When LiAlSiO4 in I-4, no. 82 is calculated with r²SCAN, the r2SCAN-calculated ε_inf is 2.47.
We ran HSE on GaTeI in P3m1, no. 156 and found that its calculated lowest direct bandgap is 1.70 eV.
When the (010) surface of La4Ac2CuW2O13Cl5 in P-1 is calculated with r2SCAN+rVV10, the surface energy is 0.74 J/m2.
When Sc2V2O7 in Fd-3m, no. 227 is calculated with r²SCAN, the formation enthalpy is -3.13 eV per atom.
We ran r²SCAN on CdSnSe2 in R-3m, no. 166 and found that its modulus of rigidity (G) is 25 GPa and its modulus of elasticity is 66 GPa.
We ran r2SCAN+rVV10 on the (1 0 6) Cd3ZnBe2S6 surface in I-42d, no. 122 and found that its VBM depth below vacuum is 6.43 eV.
When ScAsS in Pnma, no. 62 is calculated with r2SCAN, harmonic, the lowest zone-centre optical mode frequency calculated with r2SCAN (negative if imaginary) is 78 cm-1, the highest Γ-point phonon frequency without LO-TO splitting (r2SCAN) is 322 cm-1, the lowest wavenumber of the cell-doubling phonons calculated with r2SCAN (negative if imaginary) is 39 cm-1, the largest-magnitude imaginary frequency in the r2SCAN phonon spectrum (shown as negative, 0 if none) is 0 cm-1, the maximum phonon energy ħω_max (r²SCAN) is 340 cm-1 and the mean phonon wavenumber at the r²SCAN level is 198 cm-1.
We ran r2SCAN+rVV10 on Sr2IrAl in R3m and found that its density is 5.02 g/cc, its energy relative to the most stable decomposition products is 58 meV per atom, its E_coh per atom is 4.26 eV per atom and its density of states at the Fermi level is 0.62 per eV per atom.